{"compound": "CaSe2Y", "space_group": "P4/mmm", "method": "HSE06", "DOS near E_F (about ±0.4 eV) [states/eV per atom]": 0.270}
{"compound": "Co2PtPdSi2", "space_group": "P-4m2", "method": "PBEsol+SOC", "DOS near E_F (about ±0.4 eV) [states/eV per atom]": 0.651}
{"compound": "InSb2", "space_group": "P6/mmm", "method": "r2SCAN", "DOS near E_F (about ±0.4 eV) [states/eV per atom]": 0.498}
{"compound": "CoIn2", "space_group": "P4/mmm", "method": "PBEsol", "DOS near E_F (about ±0.4 eV) [states/eV per atom]": 0.667}
{"compound": "PtAg3", "space_group": "Pm-3m", "method": "r2SCAN", "DOS near E_F (about ±0.4 eV) [states/eV per atom]": 0.273}
{"compound": "hcp Ag", "space_group": "P63/mmc", "method": "r2SCAN-L", "DOS near E_F (about ±0.4 eV) [states/eV per atom]": 0.276}
{"compound": "CV2Zr", "space_group": "Cmcm", "method": "WC", "DOS near E_F (about ±0.4 eV) [states/eV per atom]": 0.847}
{"compound": "LaCoGe3", "space_group": "I4mm", "method": "TASK", "DOS near E_F (about ±0.4 eV) [states/eV per atom]": 0.338}
{"compound": "ZrVPt4Ga2", "space_group": "P-6m2", "system": "1 + 1 superlattice", "method": "LDA", "DOS near E_F (about ±0.4 eV) [states/eV per atom]": 0.506}
{"compound": "Zr2SnPt", "space_group": "Amm2", "system": "1 + 1 superlattice", "method": "r2SCAN", "DOS near E_F (about ±0.4 eV) [states/eV per atom]": 0.877}
{"compound": "NbNiPt", "space_group": "Pmmm", "system": "1 + 1 superlattice", "method": "rMS-RPBEl", "DOS near E_F (about ±0.4 eV) [states/eV per atom]": 0.696}
{"compound": "TiNbMoCu", "space_group": "Pmmm", "system": "1 + 1 superlattice", "method": "PBEsol", "DOS near E_F (about ±0.4 eV) [states/eV per atom]": 0.861}